Boltzmann equation in r2SCAN+U, with Ca's mass set to 87.6 gives CaCu2O4Ra in P4/mmm, #123 (temperature: 300, grain: 50, mass of: Ca, mass: 87.6) a r2SCAN+U BTE mode-averaged phonon linewidth normalized by frequency at room temperature with mass substitution on one element of 3.49 %, a coherence fraction κC/κL at room temperature (r2SCAN+U, BTE, one element's mass changed) of 6.49 %, a four-phonon scattering fraction for heat-carrying phonons at room temperature (BTE, r2SCAN+U, one element's mass changed) of 7.6 % and a mean free path above which phonons carry half of the heat at room temperature (Boltzmann transport equation, r²SCAN+U, altered mass for one element) of 7.6 nm.
Boltzmann equation in r2SCAN+U, with Sb's mass set to 209 predicts that Al2Fe2O9Sb2 in Pbam, #55 (temperature: 300, mass of: Sb, mass: 209.0) has a r2SCAN+U BTE mode-averaged phonon linewidth normalized by frequency at room temperature with mass substitution on one element of 1.37 %, a coherence fraction κC/κL at room temperature (r2SCAN+U, BTE, one element's mass changed) of 4.31 %, a four-phonon scattering fraction for heat-carrying phonons at room temperature (BTE, r2SCAN+U, one element's mass changed) of 4.6 % and a mean free path above which phonons carry half of the heat at room temperature (Boltzmann transport equation, r²SCAN+U, altered mass for one element) of 142.4 nm.
Boltzmann equation in r2SCAN+U, with Pt's mass set to 51 predicts that O4PtV in I4_1md, #109 (temperature: 300, mass of: Pt, mass: 51.0) has a r2SCAN+U BTE mode-averaged phonon linewidth normalized by frequency at room temperature with mass substitution on one element of 1.00 %, a coherence fraction κC/κL at room temperature (r2SCAN+U, BTE, one element's mass changed) of 2.00 %, a four-phonon scattering fraction for heat-carrying phonons at room temperature (BTE, r2SCAN+U, one element's mass changed) of 4.0 % and a mean free path above which phonons carry half of the heat at room temperature (Boltzmann transport equation, r²SCAN+U, altered mass for one element) of 80.9 nm.
Boltzmann equation in r2SCAN+U, with Gd's mass set to 45 predicts that monoclinic Gd2MoO6 (temperature: 300, grain: 50, mass of: Gd, mass: 45.0) has a r2SCAN+U BTE mode-averaged phonon linewidth normalized by frequency at room temperature with mass substitution on one element of 2.30 %, a coherence fraction κC/κL at room temperature (r2SCAN+U, BTE, one element's mass changed) of 23.00 %, a four-phonon scattering fraction for heat-carrying phonons at room temperature (BTE, r2SCAN+U, one element's mass changed) of 5.0 % and a mean free path above which phonons carry half of the heat at room temperature (Boltzmann transport equation, r²SCAN+U, altered mass for one element) of 18.4 nm.
Boltzmann equation in r2SCAN+U, with Te's mass set to 179 predicts that CrGaO6Te in P4_2nm, #102 (temperature: 300, mass of: Te, mass: 179.0) has a r2SCAN+U BTE mode-averaged phonon linewidth normalized by frequency at room temperature with mass substitution on one element of 0.79 %, a coherence fraction κC/κL at room temperature (r2SCAN+U, BTE, one element's mass changed) of 1.15 %, a four-phonon scattering fraction for heat-carrying phonons at room temperature (BTE, r2SCAN+U, one element's mass changed) of 2.6 % and a mean free path above which phonons carry half of the heat at room temperature (Boltzmann transport equation, r²SCAN+U, altered mass for one element) of 111.3 nm.
Boltzmann equation in r2SCAN+U, with Mg's mass set to 139 gives MgMo2O4 in Fd-3m, #227 (temperature: 300, grain: 50, mass of: Mg, mass: 139.0) a r2SCAN+U BTE mode-averaged phonon linewidth normalized by frequency at room temperature with mass substitution on one element of 0.59 %, a coherence fraction κC/κL at room temperature (r2SCAN+U, BTE, one element's mass changed) of 1.22 %, a four-phonon scattering fraction for heat-carrying phonons at room temperature (BTE, r2SCAN+U, one element's mass changed) of 15.8 % and a mean free path above which phonons carry half of the heat at room temperature (Boltzmann transport equation, r²SCAN+U, altered mass for one element) of 109.0 nm.
Boltzmann equation in r2SCAN+U, with Sr's mass set to 40.1 gives Cu3O4Sr in Pm-3n, #223 (temperature: 300, mass of: Sr, mass: 40.1) a r2SCAN+U BTE mode-averaged phonon linewidth normalized by frequency at room temperature with mass substitution on one element of 1.70 %, a coherence fraction κC/κL at room temperature (r2SCAN+U, BTE, one element's mass changed) of 5.00 %, a four-phonon scattering fraction for heat-carrying phonons at room temperature (BTE, r2SCAN+U, one element's mass changed) of 4.0 % and a mean free path above which phonons carry half of the heat at room temperature (Boltzmann transport equation, r²SCAN+U, altered mass for one element) of 50.0 nm.
Boltzmann equation in r2SCAN+U, with V's mass set to 146 predicts that Ga2VO4 in Imma (temperature: 300, mass of: V, mass: 146.0) has a r2SCAN+U BTE mode-averaged phonon linewidth normalized by frequency at room temperature with mass substitution on one element of 1.13 %, a coherence fraction κC/κL at room temperature (r2SCAN+U, BTE, one element's mass changed) of 1.12 %, a four-phonon scattering fraction for heat-carrying phonons at room temperature (BTE, r2SCAN+U, one element's mass changed) of 2.7 % and a mean free path above which phonons carry half of the heat at room temperature (Boltzmann transport equation, r²SCAN+U, altered mass for one element) of 173.6 nm.